First-principles data

hydroxyl-covered monoclinic ZrO2(-111) with a bridging OH density of 4.5 × 10¹⁴ cm⁻², O atom (bonded to C and Hf; accepting an H bond from O; one of 2 alike) of intact adsorbed Hf(OMe)4, at a coverage of 0.75/nm²; r2SCAN ΔSCF on r2SCAN+rVV10 geometries (remark: not checked against measurements; a bond of the surface opens); core-level O 1s binding-energy shift (relative to O bonded to C and Hf in gaseous Hf(OMe)4) -1.20 eV; initial-state part of the O 1s shift (relative to O bonded to C and Hf in gaseous Hf(OMe)4) -0.01 eV; final-state (screening) part of the O 1s shift (relative to O bonded to C and Hf in gaseous Hf(OMe)4) -1.19 eV
IrSi [Pnma], In migration by the vacancy mechanism, on Si's site, paired with a vacancy of Si, axes b < a < c; optB86b-vdW on r2SCAN geometries (remark: the same calculation in r2SCAN missed its lab check; an upper bound); activation energy of diffusion at a fixed vacancy concentration 1.05 eV
beta-Ga2O3 [C2/m], Fe on Ga's site next to Li on Ga's site, charge 0, spin 5/2, on the Ga site with 4 O at a mean 1.84 Å and the Ga site with 6 O at a mean 2.00 Å, about C1 symmetry, nucleus: Fe with 6 O at 1.73 to 2.11 Å, part of the defect and with the most spin; r2SCAN on HSE06 geometries; net spin on the atom (in its Voronoi cell) 3.379 electrons
Pt(CH2CHCH2)(N(CH3)2) + SiH3CH2CHCH2 product channel of the gas-phase Pt(CH2CHCH2)2 + SiH3N(CH3)2 reaction; transition-state theory with Eckart tunneling on PW6B95-D3(BJ)//ωB97X-D3(BJ) (remark: not checked against measurements); log10 of the rate constant in cm³ molecule⁻¹ s⁻¹ (100 °C, high-pressure limit) -30.3; log10 of the rate constant in cm³ molecule⁻¹ s⁻¹ (200 °C, high-pressure limit) -27.4; log10 of the rate constant in cm³ molecule⁻¹ s⁻¹ (300 °C, high-pressure limit) -25.5; log10 of the rate constant in cm³ molecule⁻¹ s⁻¹ (400 °C, high-pressure limit) -24.1
isolated Al adatom on monolayer WS2 under 1.5% biaxial tensile strain; r2SCAN+rVV10 (remark: this method missed its lab check on barriers; may depend on the cell and k-mesh); hopping diffusion barrier in the easiest direction 0.255 eV
reaction Ni(Me-amd)2* + H* → Ni(Me-amd)* + HMe-amd* on Al-terminated Ni2Al3(10-11), HMe-amd: N,N'-dimethylacetamidine, Me-amd: N,N'-dimethylacetamidinate; RPBE//rev-vdW-DF2 (remark: this method puts whole depositions too far uphill); reaction energy (each species adsorbed separately) -0.69 eV
Ru/o-HfO2/Ru stack in short circuit ((111)-oriented Pca2_1 film, (0001)-oriented metal), 6 cation planes thick, hcp Ru strained to fit the film, abrupt single-domain model, polarization counted from cubic fluorite, with 1/2 O removed and 1/2 F added for each outermost cation at its top interface, polarized away from the top interface; PBEsol on r2SCAN+rVV10 geometries (remark: not checked against measurements); shift of the top interface's electron barrier from the stoichiometric interface's -0.22 eV
amorphous In-Ga-O with In:Ga = 2:1, O atom (neighbours Ga at 1.86 Å (which has 4 O), In at 2.17 Å (5 O), In at 2.22 Å (7 O), In at 2.41 Å (7 O)), defect-free quenched configuration #4, spectral broadening 1 eV, measured ZnO peak used as the energy calibration standard; r2SCAN with a full core hole (remark: not checked against measurements; a learned potential made the glass); peak cross-section of the O K-edge absorption (1st of 2 peaks) 1.19 Mb; peak cross-section of the O K-edge absorption (2nd of 2 peaks) 1.07 Mb
clean (11-20) surface of AlN, reaction GeH4(g) → GeH3* + H* (dissociative adsorption; GeH3 goes to the N atom and H to the Al atom) at two bonded surface atoms (bare Al and bare N), lateral cell size 1.07 nm²; HSE06-D3(BJ)//r2SCAN+rVV10 (remark: not checked against measurements); adsorption energy before reaction (negative if bound) -0.74 eV; reaction energy (from the separated reactants to the product) -1.36 eV; reaction energy (from the separated reactants to the product, at the best site found) -1.81 eV
amorphous In-Zn oxide (In:Zn = 1:2), O atom (neighbours Zn at 1.99 Å (which has 4 O), Zn at 2.01 Å (4 O), Zn at 2.01 Å (4 O), In at 2.08 Å (4 O); 2.63 Å from the defect) at an O vacancy (charge 0; the missing O was bonded to 2 In and 1 Zn; nearest metals In at 1.6 Å, Zn at 1.6 Å, In at 2.1 Å, Zn at 2.9 Å and Zn at 3.2 Å), 1 eV broadening, energy scale calibrated to ZnO's measured peak; LAK with a full core hole on r2SCAN geometries (remark: not checked against measurements; a learned potential made the glass); peak cross-section of the O K-edge absorption (1st of 2 peaks) 0.95 Mb; peak cross-section of the O K-edge absorption (2nd of 2 peaks) 1.15 Mb
wurtzite gallium(III) nitride, pair made of O on the N site and Fe on the Ga site (ON–FeGa), lowest-energy configuration for each charge state; DD-r2SCAN (remark: not checked against measurements); lowest principal value of the elastic dipole (positive if it expands the crystal) (charge 0) 2.3 eV; middle principal value of the elastic dipole (positive if it expands the crystal) (charge 0) 4.0 eV; highest principal value of the elastic dipole (positive if it expands the crystal) (charge 0) 4.3 eV
the gas-phase protolysis RuF5 + (CH3)2NNH2 → Ru(CH3N(CH3)NH)F4 + HF; PW6B95-D3(BJ)//ωB97X-D3(BJ) (remark: the same calculation in ωB97M-V missed its lab check on transition metals' reaction enthalpies; spin-contaminated; a ground state's spin is unsure); reaction enthalpy at 298 K -208.7 kJ/mol
regular Hf atom (as a self-trapping site) near the interface of amorphous HfO2 on amorphous InGaZn4O7, 0.6 Å into the amorphous HfO2 from interface 1, at a site bonded to 5 O, Fermi level at the VBM of amorphous InGaZn4O7; hybrid DFT (HSE06) (remark: one site in one model; not checked against measurements); formation energy from the neutral site as built (charge 0) 0.00 eV
antipolar o-ZrO2 (Pbca) with 18.8% Tm cation substitution compensated by 4.69% vacancies on the O sublattice, σ = 0, single SQS configuration, Zr26Tm6O61; DFT (r2SCAN) (remark: not checked against measurements; a more distorted form of the stress-free antipolar phase is lower; 4f levels left out); calculated band gap (counting any defect levels) 4.13 eV
pristine W(110), intact adsorbed ZnEt2, at a coverage of 0.88/nm²; r2SCAN on r2SCAN+rVV10 geometries (remark: at best metastable, as a reacted form is lower); work function with the adsorbate 4.38 eV
bixbyite yttrium(III) oxide, pair made of a H interstitial defect and Si on the Y site (H_i–Si_Y), charge 0, on the Y site with 6 O at 2.28 Å, atom: O with 3 Y at 2.12 to 2.20 Å, 2.5 Å from the defect; PBEsol ΔSCF on r2SCAN geometries (remark: such values missed their lab check); core-level O 1s binding-energy shift (relative to the perfect crystal) -0.63 eV
an extra Zr atom in amorphous Hf41Si11N48, relaxed from the largest voids, mean over sites; DFT (r2SCAN) (remark: this method missed its lab check; a learned potential made the glass; some hops end in hardly any well; single hops understate the barrier to diffusion); barrier of the easiest single hop 1.33 eV; solution energy at the easiest hop's saddle (against bulk Zr) 1.38 eV
Si0.5Ge0.5(100)-(2×1), with one F on each dimer atom, etch step (*Si)GeF3 + F(g) → *Si• + GeF4(g) (F• breaking the last Ge-Si back bond, from the Ge side; once the site has reacted with 2 F2), at a site where one Ge atom starts bonded to F at 1.70, F at 1.75, F at 1.75, F at 2.28, Si at 2.37 Å, 1.22 nm² cell; HSE06-D3(BJ)//r2SCAN+rVV10 (remark: not checked against measurements; one random arrangement of the alloy); reaction energy (from the separated reactants to the separated products) -2.64 eV
gaseous Rh(CH3S)F5; ωB97M-V//ωB97X-D3(BJ) (remark: spin-contaminated; a ground state's spin is unsure; a species has a lower, rearranged form); ground-state spin multiplicity 2
interstitial H near the interface of Al2O3 on In0.5Ga0.5As(110), 6.0 Å into the amorphous Al2O3 from interface 2, the lower (110) face of In0.5Ga0.5As against Al2O3, bonded to 1 O at charge +1, bonded to 2 Al at charge -1; hybrid DFT (HSE06) (remark: one site in one model); net spin moment (charge state +1) 0.00 μB; length of the H atom's shortest bond, to O (charge state +1) 0.983 Å; intrinsic atomic orbital (IAO) charge of the H atom (charge state +1) 0.39 e
cubic cobalt disilicide [Fm-3m], free-standing (110) slab, 1.13 nm thick,, slab of 6 atomic layers, ordered H adlayer (5 atoms/nm²) on the top surface, 300 K, transport along [1-10]; PBEsol on rescaled r2SCAN geometries (remark: not checked against measurements); ballistic conductance per width 9.86 G₀/nm; ballistic conductance per cross-sectional area 0.678 ×10¹⁵ S/m²; ratio to the bulk's ballistic conductance per area 0.843; ratio to the bulk's conductivity (at the same constant relaxation time) 0.618; ratio to the clean film's ballistic conductance (along the same crystal direction) 1.03
aqueous cleavage of the Si-O bond of Si((CH2)3NH2)(OH)2-OSiH3 (a cluster model of a low-k film or a silane's monolayer) by acid hydrolysis with H3O⁺, 3 additional explicit water molecules, 1 M etchant, associative mechanism; LC-ωPBE-D3(BJ)/SMD//B3LYP-D4 (remark: this method missed its lab check; in ωB97M-V/SMD it lies below a neighboring minimum, so is no barrier from that side); Gibbs energy of the second transition state relative to the separated reactants (H transfer, 25 °C) 54.6 kJ/mol; Gibbs energy of the third transition state relative to the separated reactants (Si-O breaks and H transfer, 25 °C) 48.6 kJ/mol
InAlP2 [P-4m2], interstitial Pt; DFT (r2SCAN) (remark: the spin is unsure; a lower state may be missing); unpaired electrons (charge +2) 0.0; unpaired electrons (charge +1) 1; unpaired electrons (charge 0) 0.0; local moment on the Pt atom (charge +1, in its PAW sphere) 0.20 μB
gaseous Zn(NH2), name: amidozinc; binary-encounter-Bethe (BEB) theory on G0W0 levels//ωB97X-D3(BJ) (remark: not checked against measurements); electron energy at the peak of the ionization cross section 82 eV
Ti-substituted Pca2₁ HfO2, 6.25% of cation sites, -2% biaxial strain relative to the polar phase's (111) plane, lowest-energy orientation for this phase, one Hf30Ti2O64 SQS cell; HSE06 on r2SCAN+rVV10 geometries (remark: not checked against measurements); calculated band gap (counting any defect levels) 4.74 eV
pre-reaction complex of the gas-phase protolysis WCl3F2 + HF → WCl2F3 + HCl, spin multiplicity 2; r2SCAN-D4//ωB97X-D3(BJ) (remark: not checked against measurements; strong spin-orbit coupling is left out); enthalpy at 298 K relative to the separated reactants -50.7 kJ/mol
amorphous In-Ga-Zn oxide (In:Ga:Zn = 1:2:1), In atom (bonded to 6 O; 3.86 Å from the defect) at an O vacancy (charge +2; the missing O was bonded to 1 In and 2 Ga; nearest metals In at 2.4 Å, Ga at 2.4 Å, Zn at 2.7 Å, Zn at 2.8 Å and Zn at 3.0 Å); DFT (r2SCAN) (remark: not checked against measurements; a learned potential made the glass; without the cell's charged background, about 0.2 eV higher per unit of positive charge; with the core hole its sign may differ); initial-state In 1s binding-energy shift (relative to its element's mean in the defect-free film) 0.53 eV; initial-state In 1s binding-energy shift (relative to the same atom without the defect) -0.16 eV
O-vacancy defect near the interface between GeO2 and Ge(001), 1.9 Å into the amorphous GeO2 from interface 1, total charge 0, reaction: Ge-Ge + H2O → Ge-OH + H-Ge; HISS + transition-state theory with a kT/h prefactor (remark: one path at one site in one model; may include a change elsewhere in the stack; more than one step, with one saddle converged; not checked against measurements); log10 of the zero-point-corrected forward rate per second (at 125 °C) -10.9; log10 of the zero-point-corrected forward rate per second (at 400 °C) -1.0
amorphous Ga-Zn-O with Ga:Zn = 2:1, Zn atom (bonded to 4 O; to 3 O without the defect; 2.30 Å from the defect) at interstitial H (charge -1; as a hydroxyl; nearest metals Zn at 2.3 Å, Ga at 2.5 Å, Ga at 3.1 Å, Zn at 3.4 Å and Ga at 3.4 Å); DFT (r2SCAN) (remark: not checked against measurements; a learned potential made the glass; metals trap two of the electrons; without the cell's charged background, about 0.2 eV higher per unit of positive charge; with the core hole its sign may differ); initial-state Zn 1s binding-energy shift (relative to its element's mean in the defect-free film) -0.48 eV; initial-state Zn 1s binding-energy shift (relative to the same atom without the defect) -0.82 eV
alpha-aluminium oxide, Ir on the Al site (IrAl), charge +3, spin 3/2, about C3 symmetry, nucleus: O with 3 Al at 1.92 to 2.15 Å and 1 Ir at 1.94 Å, 1.94 Å from the atom with the most spin, mean of 3 alike; PBEsol on HSE06 geometries; isotropic ¹⁷O hyperfine coupling a -1.28 MHz; axial ¹⁷O hyperfine coupling b (A∥ = a + 2b) -3.75 MHz; quadrupole coupling eQVzz/h of ¹⁷O -4.00 MHz; net spin on the atom (in its Voronoi cell) 0.113 electrons
amorphous In-Ga-O with In:Ga = 1:1, O atom (bonded to 3 In and 1 Ga; to 2 In and 1 Ga without the defect; 3.58 Å from the defect) at an O vacancy with one H 3.4 Å away (charge -1; as H on metal; the missing O was bonded to 3 In and 1 Ga; the metals nearest to the vacant site are In at 1.5 Å, In at 2.0 Å, Ga at 2.2 Å, In at 3.3 Å and Ga at 3.6 Å); LAK on r2SCAN geometries (remark: such values missed their lab check; a learned potential made the glass; metals trap two of the electrons, and in HSE06 such forms are almost never as stable as charge +1); quadrupole coupling C_Q of ¹⁷O 2.36 MHz
H_i in the interfacial region of Al2O3 on Si(001), 0.8 Å deep in a-Al2O3 beyond interface no. 2 (lower Si(001) face), attached to 1 O at charge state +1, to 1 Si at charge state -1; HISS (remark: one site in one model; shallow levels aren't counted; its depth differs with its charge); stable charge with the Fermi level at the VBM of Si 1 e; stable charge with the Fermi level at the CBM of Si -1 e